InAlP2 (P-4m2), +1% uniaxial strain along [110], other dimensions held / DFT (PBE) / energy relative to the unstrained cell: 0.645 meV/atom / uniaxial stress, positive in tension: 1.060 GPa
ordered Sn0.5Ge0.25Si0.25O2 (Cmm2), (010) biaxial strain, ε = -1.2% / SevenNet-0 (machine-learned potential) / energy relative to the unstrained cell: 5.210 meV/atom / mean in-plane stress, positive in tension: -6.717 GPa
omega-phase Ti, [11-20] axis strained uniaxially by +1% / PET-OMAD-S (machine-learned potential) / energy relative to the unstrained cell: 0.757 meV/atom / uniaxial stress, positive in tension: 1.547 GPa
In2Ga4ScAlSe12 (P1), (010) biaxial strain, ε = -1.5% / DFT (PBE) (remark: doubtful: it includes the strain energy of another functional's geometry) / energy relative to the unstrained cell: 5.609 meV/atom
Mn2FeNi9 (Cmmm), +2% biaxial strain parallel to (001), zero out-of-plane strain / MEAM (force field) / energy relative to the unstrained cell: 10.35 meV/atom / mean in-plane stress, positive in tension: 6.998 GPa
GeSb2STe3, sheet, +3% uniaxial strain in its plane, at right angles to a shortest lattice vector, other dimensions held / PET-OMat-S (machine-learned potential) / energy relative to the unstrained cell: 2.510 meV/atom / uniaxial stress, positive in tension: 1.202 N/m
ordered GaTe0.5Se0.5 (P-3m1), (0001) biaxial strain, ε = +2% / PBE+D3(BJ) / energy relative to the unstrained cell: 5.821 meV/atom / mean in-plane stress, positive in tension: 1.751 GPa
TiO2-B, [001] axis strained uniaxially by +2.4% / Buckingham (force field) / energy relative to the unstrained cell: 3.384 meV/atom / uniaxial stress, positive in tension: 3.930 GPa